Simulation summary

DFT (r2SCAN) run on a-Ga-Zn-O (cation ratio Ga:Zn = 1:2), O atom (bonded to 4 Zn; 3.45 Å from the defect) at interstitial H (charge -1; as H on metal; nearest metals Ga at 1.6 Å, Zn at 2.9 Å, Zn at 3.1 Å, Ga at 3.2 Å and Zn at 3.4 Å) (remark: such values missed their lab check; a learned potential made the glass; usually not the lowest form at this charge) finished: nuclear quadrupole coupling constant C_Q of ¹⁷O = -1.46 MHz, asymmetry ηQ of the quadrupole coupling tensor = 0.69
HSE06 on r²SCAN geometries run on amorphous oxide with a metal composition of In:Ga:Zn = 1:4:1, O atom (bonded to 1 In, 1 Ga and 1 Zn at 1.86 to 2.20 Å), defect-free, quenched sample 3 (remark: such values missed their lab check; a learned potential made the glass; the sign means little, as η is near 1) finished: nuclear quadrupole coupling constant C_Q of ¹⁷O = 5.26 MHz
LAK on r²SCAN geometries run on amorphous oxide with a metal composition of In:Ga:Zn = 10:1:1, O atom (bonded to 2 In and 2 Zn; 2.45 Å from the defect) at an O vacancy holding one H (charge -1; as H on metal; the missing O was bonded to 4 In; nearest metals In at 2.0 Å, In at 2.0 Å, In at 2.5 Å, In at 2.5 Å and Zn at 3.4 Å) (remark: such values missed their lab check; a learned potential made the glass; it may ionize in a larger cell; metals trap two of the electrons, and in HSE06 such forms are almost never as stable as charge +1) finished: nuclear quadrupole coupling constant C_Q of ¹⁷O = -2.01 MHz
LAK on r²SCAN geometries run on amorphous oxide with a metal composition of In:Ga:Zn = 2:1:2, O atom (bonded to 3 In and 1 Ga; 3.87 Å from the defect) at interstitial H (charge -1; as H on metal; nearest metals In at 1.8 Å, In at 2.0 Å, Zn at 2.4 Å, Zn at 2.7 Å and In at 3.2 Å) (remark: such values missed their lab check; a learned potential made the glass; usually not the lowest form at this charge) finished: nuclear quadrupole coupling constant C_Q of ¹⁷O = 2.39 MHz
DFT (r2SCAN) run on a-In-Ga-O (cation ratio In:Ga = 2:1), O atom (bonded to 2 In and 1 Ga; 2.51 Å from the defect) at interstitial H (charge +1; as a hydroxyl; nearest metals Ga at 2.4 Å, In at 2.6 Å, Ga at 2.9 Å, In at 2.9 Å and In at 3.1 Å) (remark: such values missed their lab check; a learned potential made the glass) finished: nuclear quadrupole coupling constant C_Q of ¹⁷O = 4.19 MHz, asymmetry ηQ of the quadrupole coupling tensor = 0.51
LAK on r²SCAN geometries run on amorphous In-Ga oxide (In:Ga = 1:2), O atom (bonded to 1 In and 2 Ga; 3.60 Å from the defect) at an O vacancy (charge 0; the missing O was bonded to 2 In and 2 Ga; nearest metals In at 1.8 Å, Ga at 2.1 Å, Ga at 2.1 Å, In at 2.6 Å and Ga at 3.3 Å) (remark: such values missed their lab check; a learned potential made the glass) finished: nuclear quadrupole coupling constant C_Q of ¹⁷O = 4.66 MHz
HSE06 on r²SCAN geometries run on amorphous oxide with a metal composition of In:Ga:Zn = 1:1:2, O atom (of a hydroxyl; neighbours Ga at 1.85 Å (which has 4 O), Zn at 2.20 Å (4 O), In at 2.22 Å (5 O); H at 1.015 Å; 1.01 Å from the defect) at interstitial H (charge +1; as a hydroxyl; nearest metals Ga at 2.5 Å, In at 2.7 Å, Zn at 2.7 Å, Zn at 2.7 Å and Zn at 2.9 Å) (remark: such values missed their lab check; a learned potential made the glass) finished: nuclear quadrupole coupling constant C_Q of ¹⁷O = -4.55 MHz, asymmetry ηQ of the quadrupole coupling tensor = 0.66
DFT (r2SCAN) run on Ga2O3 in the amorphous phase, O atom (bonded to 3 Ga; 2.65 Å from the defect) at an O vacancy (charge +2; the missing O was bonded to 4 Ga; nearest metals Ga at 2.1 Å, Ga at 2.1 Å, Ga at 2.3 Å, Ga at 2.4 Å and Ga at 3.1 Å) (remark: such values missed their lab check; a learned potential made the glass) finished: nuclear quadrupole coupling constant C_Q of ¹⁷O = 6.04 MHz, asymmetry ηQ of the quadrupole coupling tensor = 0.27
HSE06 on r²SCAN geometries run on amorphous Ga-Zn oxide (Ga:Zn = 2:1), O atom (bonded to 3 Ga at 1.86 to 1.96 Å), defect-free, quenched sample 4 (remark: such values missed their lab check; a learned potential made the glass) finished: nuclear quadrupole coupling constant C_Q of ¹⁷O = 5.31 MHz
HSE06 on r²SCAN geometries run on a-In-Ga-O (cation ratio In:Ga = 3:1), O atom (neighbours Ga at 1.96 Å (which has 5 O), In at 2.22 Å (4 O), In at 2.25 Å (6 O), In at 2.27 Å (5 O); 2.55 Å from the defect) at an O vacancy holding one H (charge -1; as H on metal; the missing O was bonded to 3 In and 1 Ga; nearest metals In at 2.1 Å, In at 2.2 Å, Ga at 2.5 Å, In at 2.7 Å and In at 3.6 Å) (remark: such values missed their lab check; a learned potential made the glass; it may ionize in a larger cell; metals trap two of the electrons, and in HSE06 such forms are almost never as stable as charge +1) finished: nuclear quadrupole coupling constant C_Q of ¹⁷O = -1.64 MHz, asymmetry ηQ of the quadrupole coupling tensor = 0.57
HSE06 on r²SCAN geometries run on amorphous InGaZnO4 (cooled at 3 K/ps), O atom (bonded to 2 In and 1 Ga at 1.90 to 2.14 Å), defect-free, quenched sample 6 (remark: such values missed their lab check; a learned potential made the glass) finished: nuclear quadrupole coupling constant C_Q of ¹⁷O = 3.92 MHz
DFT (r2SCAN) run on amorphous In-Ga-Zn oxide (In:Ga:Zn = 2:1:1), O atom (bonded to 2 In, 1 Ga and 1 Zn at 1.87 to 2.36 Å), defect-free, quenched sample 8 (remark: such values missed their lab check; a learned potential made the glass) finished: nuclear quadrupole coupling constant C_Q of ¹⁷O = -2.40 MHz, asymmetry ηQ of the quadrupole coupling tensor = 0.55
HSE06 on r²SCAN geometries run on a-In-Zn-O (cation ratio In:Zn = 1:2), O atom (bonded to 1 In and 3 Zn at 1.94 to 2.20 Å), defect-free, quenched sample 6 (remark: such values missed their lab check; a learned potential made the glass) finished: nuclear quadrupole coupling constant C_Q of ¹⁷O = 1.82 MHz
DFT (r2SCAN) run on a-Ga-Zn-O (cation ratio Ga:Zn = 5:1), O atom (bonded to 3 Ga; 2.97 Å from the defect) at an O vacancy (charge +2; the missing O was bonded to 3 Ga; nearest metals Ga at 1.9 Å, Ga at 2.6 Å, Ga at 2.8 Å, Ga at 3.0 Å and Ga at 3.0 Å) (remark: such values missed their lab check; a learned potential made the glass; includes a lasting rearrangement of the glass) finished: nuclear quadrupole coupling constant C_Q of ¹⁷O = 5.05 MHz, asymmetry ηQ of the quadrupole coupling tensor = 0.34
HSE06 on r²SCAN geometries run on amorphous oxide with a metal composition of In:Ga:Zn = 4:1:1, O atom (bonded to 4 In at 2.13 to 2.40 Å), defect-free, quenched sample 6 (remark: such values missed their lab check; a learned potential made the glass) finished: nuclear quadrupole coupling constant C_Q of ¹⁷O = -1.82 MHz
DFT (r2SCAN) run on amorphous oxide with a metal composition of In:Ga:Zn = 2:3:1, O atom (bonded to 2 In and 1 Ga; 3.83 Å from the defect) at an O vacancy holding one H (charge -1; as H on metal; the missing O was bonded to 3 In; nearest metals In at 1.8 Å, In at 2.3 Å, In at 2.5 Å, Zn at 2.9 Å and Ga at 3.0 Å) (remark: such values missed their lab check; a learned potential made the glass; metals trap two of the electrons, and in HSE06 such forms are almost never as stable as charge +1) finished: nuclear quadrupole coupling constant C_Q of ¹⁷O = 5.08 MHz, asymmetry ηQ of the quadrupole coupling tensor = 0.53
HSE06 on r²SCAN geometries run on amorphous oxide with a metal composition of In:Ga:Zn = 2:1:3, O atom (bonded to 2 In and 2 Zn; 2.73 Å from the defect) at an O vacancy with one H 3.7 Å away (charge +1; as H on metal; the missing O was bonded to 3 In and 2 Zn; the metals nearest to the vacant site are Zn at 2.2 Å, In at 2.2 Å, In at 2.3 Å, In at 2.5 Å and Zn at 2.5 Å) (remark: such values missed their lab check; a learned potential made the glass) finished: nuclear quadrupole coupling constant C_Q of ¹⁷O = 3.06 MHz
HSE06 on r²SCAN geometries run on a-Ga-Zn-O (cation ratio Ga:Zn = 1:1), O atom (bonded to 1 Ga and 2 Zn; 2.61 Å from the defect) at interstitial H (charge +1; as a hydroxyl; nearest metals Ga at 2.4 Å, Ga at 2.5 Å, Ga at 2.6 Å, Zn at 2.9 Å and Zn at 3.1 Å) (remark: such values missed their lab check; a learned potential made the glass; includes a lasting rearrangement of the glass; the sign means little, as η is near 1) finished: nuclear quadrupole coupling constant C_Q of ¹⁷O = -4.73 MHz
HSE06 on r²SCAN geometries run on amorphous oxide with a metal composition of In:Ga:Zn = 3:2:1, O atom (bonded to 1 In, 1 Ga and 1 Zn; 3.31 Å from the defect) at an O vacancy (charge +2; the missing O was bonded to 1 In, 1 Ga and 1 Zn; nearest metals In at 2.2 Å, Ga at 2.5 Å, Zn at 2.7 Å, Zn at 2.7 Å and In at 3.5 Å) (remark: such values missed their lab check; a learned potential made the glass) finished: nuclear quadrupole coupling constant C_Q of ¹⁷O = 4.60 MHz
DFT (r2SCAN) run on a-In-Zn-O (cation ratio In:Zn = 2:1), O atom (bonded to 3 In and 1 Zn; 3.17 Å from the defect) at an O vacancy (charge 0; the missing O was bonded to 3 In and 1 Zn; nearest metals In at 1.6 Å, Zn at 1.8 Å, In at 2.0 Å, In at 2.9 Å and In at 3.7 Å) (remark: such values missed their lab check; a learned potential made the glass; includes a lasting rearrangement of the glass) finished: nuclear quadrupole coupling constant C_Q of ¹⁷O = -2.26 MHz, asymmetry ηQ of the quadrupole coupling tensor = 0.39
LAK on r²SCAN geometries run on amorphous In-Ga-Zn oxide (In:Ga:Zn = 1:3:6), O atom (bonded to 1 In, 1 Ga and 1 Zn; 3.30 Å from the defect) at an O vacancy (charge +2; the missing O was bonded to 4 Zn; nearest metals Zn at 2.1 Å, Zn at 2.6 Å, Zn at 2.8 Å, Zn at 2.9 Å and Ga at 3.5 Å) (remark: such values missed their lab check; a learned potential made the glass) finished: nuclear quadrupole coupling constant C_Q of ¹⁷O = 4.64 MHz
LAK on r²SCAN geometries run on amorphous Ga-Zn oxide (Ga:Zn = 1:5), O atom (bonded to 1 Ga and 2 Zn; 3.38 Å from the defect) at interstitial H (charge -1; as H on metal; nearest metals Zn at 1.6 Å, Zn at 1.7 Å, Zn at 2.5 Å, Zn at 3.0 Å and Ga at 3.0 Å) (remark: such values missed their lab check; a learned potential made the glass; usually not the lowest form at this charge; includes a lasting rearrangement of the glass) finished: nuclear quadrupole coupling constant C_Q of ¹⁷O = 3.91 MHz
LAK on r²SCAN geometries run on amorphous In-Ga oxide (In:Ga = 1:5), O atom (bonded to 3 Ga; 3.14 Å from the defect) at an O vacancy with two H 4.0 and 5.8 Å away (charge +2; as one H on metal and a hydroxyl; the missing O was bonded to 3 Ga; the metals nearest to the vacant site are Ga at 2.1 Å, Ga at 2.2 Å, Ga at 2.6 Å, Ga at 2.8 Å and Ga at 3.0 Å) (remark: such values missed their lab check; a learned potential made the glass; includes a lasting rearrangement of the glass) finished: nuclear quadrupole coupling constant C_Q of ¹⁷O = 4.54 MHz
HSE06 on r²SCAN geometries run on amorphous oxide with a metal composition of In:Ga:Zn = 5:1:6, O atom (bonded to 4 Zn; 3.61 Å from the defect) at interstitial H (charge -1; as H on metal; nearest metals Zn at 1.7 Å, In at 1.9 Å, Zn at 2.2 Å, Zn at 3.3 Å and Zn at 3.3 Å) (remark: such values missed their lab check; a learned potential made the glass; usually not the lowest form at this charge; the sign means little, as η is near 1) finished: nuclear quadrupole coupling constant C_Q of ¹⁷O = 1.43 MHz